crystal; space group; measured; functional; remark; net moment [μB/atom]
Mn₆FeZnN₂; P4/mmm, no. 123; -; r²SCAN; the magnetic order is undecided; 0.00
Zn₂SnSe₄; I-42m, no. 121; -; r²SCAN; -; 0.00
CaRh₄Si₃; P4/mmm, no. 123; -; r²SCAN; -; 0.00
BaSrSiO₄; P-3m1, no. 164; -; r²SCAN; -; 0.00
ZrAuIn; P-62c, no. 190; -; r²SCAN; -; 0.00
Sr2PbO4-type dicadmium stannate; -; -; r²SCAN+rVV10; -; 0.00
MgSn₂O₅; C2/c, no. 15; -; r²SCAN; -; 0.00
cobalt dititanate; Cmcm, no. 63; -; r²SCAN+U; -; 0.00
Ag₂BeSnTe₄; I-42m, no. 121; -; r²SCAN+rVV10; -; 0.00
K₂Na₂ZnP₂; R-3m, no. 166; -; r²SCAN; -; 0.00
AlTiTaO₆; P4₂nm, no. 102; -; r²SCAN; -; 0.00
K2MgH4; I4/mmm; -; r²SCAN; -; 0.00
MgZnS₂; Pna2₁, no. 33; -; r²SCAN; -; 0.00
La₃Mg₄Rh₄; Immm, no. 71; -; r²SCAN; -; 0.00
HgGa₂Se₃; Pmma, no. 51; -; r²SCAN; -; 0.00
SrTe₂; Pa-3, no. 205; -; r²SCAN+U+rVV10; -; 0.00
AgZn₂AlTe₄; I-42m, no. 121; -; r²SCAN; -; 0.00
Cu₂MgSe₂; P-3m1, no. 164; -; r²SCAN; -; 0.00
orthorhombic LaFeO3; Pnma; saturation moment per atom = 0.0088 μB (orthorhombic perovskite, single crystal, in a saturating field, weak ferromagnetic moment of canted antiferromagnet); r²SCAN+U; -; 0.00
dicalcium iron hexahydride; Fm-3m, no. 225; -; r²SCAN; -; 0.00
Be₃(PO₄)₂·2H₂O; C2/c, no. 15; -; r²SCAN+rVV10; -; 0.00
MgV2O4; I41/a; -; r²SCAN+U; -; 0.00
HfWTc₂; Fm-3m, no. 225; -; r²SCAN; -; 0.00
La₂MnH₆; Fm-3m, no. 225; -; r²SCAN; -; 0.06
manganese(IV) selenite; P2₁/c, no. 14; -; r²SCAN+U; -; 0.33
Ag₃ZrF₇; Cm, no. 8; -; r²SCAN; -; 0.00
413 MAX phase AlTi₄N₃; -; -; r²SCAN; -; 0.00
sodium cuprate(III); C2/m, no. 12; -; r²SCAN; -; 0.00
Ru5ZnSi4; P4/mmm; -; r²SCAN; -; 0.00
ZrCuSn; Pnma, no. 62; -; r²SCAN; -; 0.00
SrCaF₄; Cmc2₁, no. 36; -; r²SCAN; -; 0.00
ferberite (FeWO4); P2/c; -; r²SCAN+U+rVV10; -; 0.00